Calculated properties

Fr₃Cu₂AgSb₂ (space group C2/m, monoclinic)
functional: N12
remark: doubtful: the cell and its end members may not have kept one structure
mixing energy relative to Fr₃Ag₃Sb₂ and Fr₃Cu₃Sb₂ in the R3̄m structure: -0.173 meV atom⁻¹